Computed values

Formula & Symmetry & Case & Method & Remark & Result \\
\hline
reaction Mo(C6H6)2(g) + 2/3 Si3H8(g) → MoSi2(s) + C6H6(g) + 3 C2H2(g) + 8/3 H2(g) & - & - & optB88-vdW//rev-vdW-DF2 & this method missed its lab check, putting depositions too far uphill & electronic reaction energy 3.93 eV; reaction free energy with each gas at 1 bar (200 °C) 0.22 eV; reaction free energy with each gas at 1 bar (300 °C) -0.47 eV; reaction free energy with each gas at 1 bar (400 °C) -1.17 eV \\
NH3 surface species on a NiAl(100) slab with aluminum termination & - & - & RPBE//rev-vdW-DF2 & the same calculation in rev-vdW-DF2 missed its lab check & adsorption energy (negative if bound) -0.91 eV \\
rutile TiO2 & P42/mnm & Pt on Ti's site, net spin 1 μB at charge -1 and 0 μB at charge -2 & DD-r²SCAN & the spin is unsure; depends on the cell's size; the host also self-traps holes; such values missed their lab check & emission width at 0 K (hole capture at charge -2) 0.42 eV \\
hexagonal La2O3 & P-3m1 & Zr on La's site next to interstitial O, charge -1, atom: Zr with 5 O at 1.94 to 2.24 Å, part of the defect & r²SCAN ΔSCF & such values missed their lab check, which had only other elements & core-level Zr 3d binding-energy shift (relative to Zr on La's site at charge +1) -0.84 eV; initial-state part of the Zr 3d shift (relative to Zr on La's site at charge +1) -1.02 eV; final-state (screening) part of the Zr 3d shift (relative to Zr on La's site at charge +1) 0.18 eV \\
a-In2O3 & - & metal with a share of the trapped electrons at an O vacancy holding one H (charge -1; with two electrons trapped on metals) & r2SCAN & such values missed their lab check, which had only other elements; a learned potential made the glass; most sites may ionize in a larger cell; some sites aren't minima in HSE06; some sites include a lasting rearrangement of the glass; most sites are probably less stable than at charge +1 & size of the quadrupole coupling C_Q of ¹¹⁵In (mean over the 5 sites where it's bonded to 5 O) 172 MHz \\
rutile GeO2 & #136 & silicon–nitrogen complex (Si_Ge–N_O), charge 0, spin 1/2, about C2v symmetry, nucleus: O with 3 Ge at 1.87 to 1.92 Å, 2.72 Å from the atom with the most spin, mean of 4 alike & DD-PBE0 on HSE06 geometries & - & isotropic ¹⁷O hyperfine coupling a -6.02 MHz; axial ¹⁷O hyperfine coupling b (A∥ = a + 2b) -3.01 MHz; quadrupole coupling eQVzz/h of ¹⁷O 7.86 MHz; net spin on the atom (in its Voronoi cell) 0.016 electrons \\
a-Ta2O5 (4.7 OH/nm²) & - & Cl atom (bonded to Ta of the surface) of reacted SiH2Cl2 (split into ClH2Si (on O) and Cl (on Ta)), coverage 0.79 per nm² & HSE06 ΔSCF on r²SCAN+rVV10 geometries & its lab check passed, but had no case like this; one small patch, and a learned potential made the glass; the surface is metastable, as it has a lower form; other products may be lower & core-level Cl 2p3/2 binding energy (from the vacuum level of the adsorbate-free surface, calibrated to one measured line) 202.64 eV \\
2×1-reconstructed (100) face of silicon with one hydrogen atom chemisorbed on every dimer atom & - & gain peak (mostly the antisymmetric C-H stretch of CH3 bonded to C; the lower in wavenumber of 2 such) in the infrared difference spectrum (after less before, reacting groups only, field normal to the surface, 20 cm-1 line width) of the step Si-H* + Hf(MeCp)2Me(OMe) → Si-Hf(MeCp)2(OMe)* + CH4, 1.2 nm² cell & r²SCAN+rVV10 & not checked against measurements; the product may have lower forms & infrared intensity gained (per cell, as that of one line of the same height) 2.6 km/mol \\
amorphous indium-gallium oxide (2:1 In:Ga) & - & hydroxyl's H at an O vacancy holding two H (charge +2) & r2SCAN & such values missed their lab check, which had only other elements; a learned potential made the glass; some sites include a lasting rearrangement of the glass & size of the quadrupole coupling C_Q of ²H (mean over 8 sites) 0.213 MHz; size of the quadrupole coupling C_Q of ²H (lowest of 8 sites) 0.142 MHz; size of the quadrupole coupling C_Q of ²H (highest of 8 sites) 0.302 MHz; scatter (1σ) of the size of the quadrupole coupling C_Q of ²H (over 8 sites) 0.062 MHz \\
amorphous In-Ga-Zn-O (In:Ga:Zn = 1:2:1) & - & Ga atom (bonded to 4 O; 2.89 Å from the defect) at interstitial H (charge +1; as a hydroxyl; nearest metals Ga at 2.4 Å, Ga at 2.8 Å, Ga at 2.8 Å, Zn at 2.8 Å and Ga at 2.9 Å) & HSE06 on r²SCAN geometries & such values missed their lab check; a learned potential made the glass; includes a lasting rearrangement of the glass; the sign means little, as η is near 1 & quadrupole coupling C_Q of ⁷¹Ga -23.5 MHz \\
α-cristobalite SiO2(101) with a surface NH2 density of 4.9 nm⁻² & - & etch step (*O)3SiF + HF(g) + NH3(g) → (*O)2SiF2 + *OH + NH3(g) (HF breaking the Si-O back bond, with NH3 as the proton's relay), 1.63 nm² cell & rev-vdW-DF2//r²SCAN+rVV10 & r2SCAN+rVV10 missed its lab check on barriers; the surface is metastable, as it has a lower form & activation barrier (from the adsorbed state) 0.90 eV; transition-state energy (relative to the separated reactants) -0.30 eV; reverse barrier (from an intermediate) 0.24 eV \\
Pd2Si & #189 & chromium replacing silicon, the lowest of the inequivalent sites, rich limits set by the pure elements or spontaneous vacancies, ignoring other compounds & PBEsol on r²SCAN geometries & not checked against measurements & solution energy (Pd-rich, Cr from bulk Cr) 0.68 eV; solution energy (Si-rich, Cr from bulk Cr) 2.98 eV \\